1. a-SiO2 with a surface OH coverage of 4.1 per nm², HfCl4 adsorbed on a full inhibitor layer of trimethoxy(propyl)silane (bound by Si(nPr)(OMe)3 + H* → SiC5H13O2* + CH4O; 2.8 per nm²), slab cell with a surface area of 1.45 nm²: transition-state theory on rev-vdW-DF2//r2SCAN+rVV10 (remark: not checked against measurements; one patch of a glass that a learned potential made; the slab has a lower form; with estimated vibrations) Arrhenius activation energy of molecular desorption at 250 °C 0.79 eV, decadic logarithm of the molecular desorption rate constant in s⁻¹ at 150 °C 9.6, decadic logarithm of the molecular desorption rate constant in s⁻¹ at 250 °C 11.4, decadic logarithm of the molecular desorption rate constant in s⁻¹ at 350 °C 12.6